Simulation summary

CaTiSiO5 [C2/c], Fe on Ti's site | r²SCAN with HSE06 band edges (remark: further charges may be stable) | (0/+1) thermodynamic transition level above the valence band edge 1.48 eV | donor ionization energy (0/+1) 3.21 eV | acceptor ionization energy (−1/0) 2.30 eV | (−1/0) thermodynamic transition level below the conduction band edge 2.39 eV | (−2/−1) thermodynamic transition level above the valence band edge 4.18 eV | (−2/−1) thermodynamic transition level below the conduction band edge 0.50 eV
inverse spinel magnesium gallium oxide [Imma, No. 74], H in an interstitial position (Hᵢ) | HSE | (−1/+1) thermodynamic transition level above the valence band edge 4.24 eV | (−1/+1) thermodynamic transition level below the conduction band edge 0.31 eV
monoclinic zirconium(IV) oxide, F–Sc complex (Fᵢ–Sc_Zr) | HSE (remark: Sc_Zr–F_i(0) can rearrange into a lower defect; the host may rearrange around Sc_Zr–F_i(0); Sc_Zr–F_i can rearrange into a lower defect) | (−2/0) thermodynamic transition level above the valence band edge 1.48 eV | (−2/0) thermodynamic transition level below the conduction band edge 3.73 eV
kesterite Cu₂BeSnSe₄, Sb substitutional on Sn (Sb_Sn) | HSE | (0/+1) thermodynamic transition level above the valence band edge 0.59 eV | donor ionization energy (0/+1) 0.61 eV | acceptor ionization energy (−1/0) 1.14 eV | (−1/0) thermodynamic transition level below the conduction band edge 0.06 eV
Zn₄BeS₅ [I-4m2, No. 119], S on the Zn site (S_Zn), crystallographic site 4e, x/a = 0, y/b = 0, z/c = 0.41 | r²SCAN with HSE06 band edges | (−2/−1) thermodynamic transition level above the valence band edge 2.10 eV | (−2/−1) thermodynamic transition level below the conduction band edge 1.65 eV
ordered Mg₀.₅Cd₀.₅Te [Pmc2₁, No. 26], Cd on the Te site (Cd_Te) | HSE | (+1/+2) thermodynamic transition level above the valence band edge 1.31 eV | (+1/+2) thermodynamic transition level below the conduction band edge 1.11 eV | (0/+1) thermodynamic transition level above the valence band edge 1.43 eV | donor ionization energy (0/+1) 0.99 eV | acceptor ionization energy (−1/0) 2.08 eV | (−1/0) thermodynamic transition level below the conduction band edge 0.34 eV
chalcostibite CuSbS2 [Pnma], Sn on Sb's site | r²SCAN+rVV10 with HSE06 band edges | acceptor ionization energy (−1/0) 0.02 eV | (−1/0) thermodynamic transition level below the conduction band edge 1.59 eV
monoclinic HfO2 [P21/c], interstitial O | DD-RSH-CAM | (+1/+2) thermodynamic transition level above the valence band edge 1.52 eV | (+1/+2) thermodynamic transition level below the conduction band edge 5.34 eV | (0/+1) thermodynamic transition level above the valence band edge 1.75 eV | donor ionization energy (0/+1) 5.12 eV | (−2/0) thermodynamic transition level above the valence band edge 3.26 eV | (−2/0) thermodynamic transition level below the conduction band edge 3.61 eV
2H-tungsten(IV) sulfide [P6₃/mmc, No. 194], F substitutional on S (F_S) | r²SCAN+rVV10 with HSE06 band edges | (0/+1) thermodynamic transition level above the valence band edge 0.76 eV | donor ionization energy (0/+1) 0.81 eV | acceptor ionization energy (−1/0) 1.32 eV | (−1/0) thermodynamic transition level below the conduction band edge 0.25 eV
6H-SiC [P63mc], B on Si's site, site 2b at 1/3 2/3 0.17 | DD-RSH-CAM (remark: further charges may be stable) | (0/+1) thermodynamic transition level above the valence band edge 0.48 eV | donor ionization energy (0/+1) 2.66 eV | acceptor ionization energy (−1/0) 0.64 eV | (−1/0) thermodynamic transition level below the conduction band edge 2.50 eV; vs measured: SiC (6H, P63mc): defect level above the valence band = 350 meV (for B, shallow acceptor), defect level above the valence band = 0.39 eV (for B, acceptor, thermal ionisation)
ordered CuGaSe₀.₅S₁.₅ [C2, No. 5], Cu vacancy defect (Vac_Cu) | DD-RSH-CAM | acceptor ionization energy (−1/0) 0.07 eV | (−1/0) thermodynamic transition level below the conduction band edge 2.45 eV
Si₂(CN₂)N₂ [Aea2, No. 41], Sn substitutional on C (Sn_C) | DD-RSH-CAM | (+2/+3) thermodynamic transition level above the valence band edge 0.81 eV | (+2/+3) thermodynamic transition level below the conduction band edge 6.65 eV | (+1/+2) thermodynamic transition level above the valence band edge 1.50 eV | (+1/+2) thermodynamic transition level below the conduction band edge 5.96 eV | (0/+1) thermodynamic transition level above the valence band edge 1.81 eV | donor ionization energy (0/+1) 5.65 eV
cubic BAs [F-43m], As on B's site | r²SCAN | (+1/+2) thermodynamic transition level above the valence band edge 0.47 eV | (0/+1) thermodynamic transition level above the valence band edge 0.94 eV
ZnAl₂GeN₄ [I-42m, No. 121], Li substitutional on Zn (Li_Zn) | HSE (remark: further charges may be stable) | acceptor ionization energy (−1/0) 0.75 eV | (−1/0) thermodynamic transition level below the conduction band edge 3.48 eV
MgGa₂SnAs₄ [I-42m, No. 121], Mg on the Ga site (Mg_Ga) | HSE | acceptor ionization energy (−1/0) 0.03 eV | (−1/0) thermodynamic transition level below the conduction band edge 1.14 eV
Cu₂CdSiTe₂Se₂ [Fmm2, No. 42], In substitutional on Cd (In_Cd) | HSE | (0/+1) thermodynamic transition level above the valence band edge 1.04 eV | donor ionization energy (0/+1) 0.14 eV | acceptor ionization energy (−1/0) 1.08 eV | (−1/0) thermodynamic transition level below the conduction band edge 0.10 eV